Calculations on Sr2SnBi4 (I4/mmm, no. 139) with r2SCAN+rVV10 yield a plasma frequency of 5.99 eV, a rms Fermi velocity of 10.2 ×10⁵ m/s, a resistivity times mean free path of 14.7 ×10⁻¹⁶ Ω m², a lowest plasma frequency of 4.09 eV, a highest plasma frequency of 6.75 eV and a resistivity times mean free path along best axis of 12.0 ×10⁻¹⁶ Ω m².

With r2SCAN+rVV10, we obtain for C23H14Br2O (P-1, no. 2) a hole mass (at 10° from [011]) of 8.4 m_e, a hole mass (at 21° from the normal to the bc plane) of 10 m_e and a hole mass (at 20° from [01−1]) of 48 m_e.

Calculations on ZrTeS (P63mc) with r2SCAN+rVV10 yield a states at the Fermi level of 0.042 per eV per atom.

With r2SCAN, we obtain for Y2Zn4GaAl3 (P-4m2) a bulk modulus of 85 GPa.

Calculations on ZrTi2AgC (P4/mmm) with r2SCAN yield a mean interband ε2 from 800 to 2500 nm of 21.

Calculations on NH4MnPO4·H2O (Pnma) with r2SCAN+U+rVV10 yield an electron mass within layers of 0.48 m_e, an electron density of states mass of 0.48 m_e, an effective density of conduction states at 300 K of 8.3e+18 per cm³, a distance to the next conduction band of its spin of 0.41 eV, a hole mass of 8.5 m_e and a hole mass within layers of 5.7 m_e.

Calculations on Nd4GaSbS9 (Aea2, no. 41) with r2SCAN yield an electron mass (along b) of 1.2 m_e, an electron mass (along c) of 2.5 m_e and an electron mass (along a) of 2.9 m_e.

With r2SCAN+rVV10, we obtain for Sr2C2At (C2/c) a width of hyperbolic range of 0.74 eV and a mean interband ε2 from 800 to 2500 nm of 4.0.

With r2SCAN, we obtain for Na2AcInS4 (Imma) a nearest neighbours (In–S) of 2.69 Å, a nearest neighbours (Na–S) of 2.83 Å and a nearest neighbours (Ac–S) of 2.94 Å.

Calculations on IrVSe4 (Cm, no. 8) with r2SCAN+rVV10 yield an elastic constant (C44) of 43.3 GPa, an elastic constant (C55) of 15.4 GPa, an elastic constant (C66) of 27.2 GPa, an elastic constant (C15) of -5.3 GPa, an elastic constant (C25) of -9.3 GPa and an elastic constant (C35) of -35.3 GPa.

With r2SCAN, we obtain for SrNiGa (C2/m) a mean Bader basin volume (Sr) of 20.2 Å³, a mean Bader basin volume (Ni) of 20.6 Å³ and a mean Bader basin volume (Ga) of 24.1 Å³.

With r2SCAN, we obtain for BaEr2Si3O10 (P21/m) (remark: 4f levels left out) an energy above hull of 0.0 meV/atom and a density of 5.57 g/cm³.

Calculations on Ca2AcSnN (P4/mmm, no. 123) with r2SCAN+rVV10 yield a nearest neighbours (Ca–N) of 2.48 Å, a nearest neighbours (Ac–N) of 2.61 Å and a nearest neighbours (Ac–Sn) of 3.50 Å.

With r2SCAN, we obtain for Sc4Ni2Cu (R-3m) a mean Bader basin volume (Sc) of 12.5 Å³, a mean Bader basin volume (Ni) of 27.1 Å³ and a mean Bader basin volume (Cu) of 19.9 Å³.

Calculations on NaOH (P21/m) with r2SCAN+rVV10 yield a bulk over shear modulus of 1.71, a longitudinal sound speed of 5.27 km/s, a transverse sound speed of 3.02 km/s, a mean sound speed of 3.36 km/s, a Debye temperature of 468 K and a minimum lattice thermal conductivity of 1.4 W/(m K).

Calculations on CaCo2As2 (I4/mmm, no. 139) with r2SCAN yield a permittivity at 633 nm (ε1) of -0.14 and a permittivity at 633 nm (ε2) of 16.